r2SCAN predicts that In4Sn2Bi in No. 166 has a mean Bader basin volume V_Bader of In of 26.4 Å³, a mean Bader basin volume V_Bader of Sn of 28.3 Å³ and a mean Bader basin volume V_Bader of Bi of 31.1 Å³.

r2SCAN predicts that Y6RhCu5 in No. 65 has a mean Bader basin volume V_Bader of Y of 16.3 Å³, a mean Bader basin volume V_Bader of Rh of 29.0 Å³ and a mean Bader basin volume V_Bader of Cu of 24.1 Å³.

r2SCAN+rVV10 predicts that Cs6NiSi2S8 in No. 2 has a mean Bader basin volume V_Bader of Cs of 39.0 Å³, a mean Bader basin volume V_Bader of Ni of 13.7 Å³, a mean Bader basin volume V_Bader of Si of 5.8 Å³ and a mean Bader basin volume V_Bader of S of 35.8 Å³.

r2SCAN predicts that La2Pd8B in No. 38 has a small-sphere absorption in water over the 400–700 nm range of 15 μm²/μm³ and a small-sphere absorption in water over the 700–1350 nm range of 4.7 μm²/μm³.

r2SCAN+rVV10 gives C6H13ClN2 in No. 36 an electric field gradient (EFG) Vzz at chlorine nuclei of 3.54 ×10²¹ V/m², a chlorine electric field gradient (EFG) asymmetry parameter of 0.01, an absolute value of eQV_zz/h at the chlorine nucleus of 7.00 MHz and a highest Cl NQR frequency of 3.50 MHz.

HSE06 predicts that Bi3Ga5O12 in No. 230 has a calculated minimum direct energy gap of 4.56 eV, a calculated band-gap energy (incl. SOC) of 3.78 eV and a calculated Eg^dir (with SOC) of 3.94 eV.

r2SCAN predicts that IrPtGe2 in No. 31 has an imaginary part of the interband dielectric function at 0.5 eV of 1.8, an imaginary part of the interband dielectric function at 0.75 eV of 5.2, an imaginary part of the interband dielectric function at 1 eV of 9.1, an imaginary part of the interband dielectric function at 1.25 eV of 14, an imaginary part of the interband dielectric function at 1.5 eV of 18 and an imaginary part of the interband dielectric function at 2 eV of 20.

r2SCAN shifted to the HSE06 gap predicts that CuTi2(PO4)3 in R-3c has a static refractive index n(0) of 1.95, an ε_inf of 3.81, an index of refraction at 589 nm of 2.22, an optical birefringence (λ → ∞) of 0.209, a birefringence (λ = 589 nm) of 0.464 and an energy at which direct absorption first reaches 1 per micrometre of 2.18 eV.

r2SCAN predicts that Y12Ni5Al in Immm has a plasma frequency of 1.68 eV, an RMS Fermi velocity of 1.70 ×10⁵ m/s, a ρ0 × λ of 32.0 ×10⁻¹⁶ Ω m², a ħω_p,min of 1.62 eV, a maximum plasma frequency of 1.78 eV and a ρλ product along the best axis of 29.3 ×10⁻¹⁶ Ω m².

r2SCAN predicts that K3Ga2(PO4)3 in No. 33 has a calculated minimum direct energy gap of 4.60 eV.

r2SCAN with spin–orbit coupling predicts that C16H14N4NiO6S4 in No. 2 has a valence-band spin-orbit splitting ΔSO of 0.17 eV, a spin-orbit-induced spin splitting in the valence band of 0.00 meV, a spin-splitting parameter α of the valence band of 0.00 eV Å, an energy separation of the spin-split conduction bands of 0.00 meV and a SOC-induced spin-splitting parameter α (conduction band) of 0.00 eV Å.

r2SCAN+U+rVV10 predicts that KMoBr6 in No. 15 has a spin polarisation of the current of 100 %.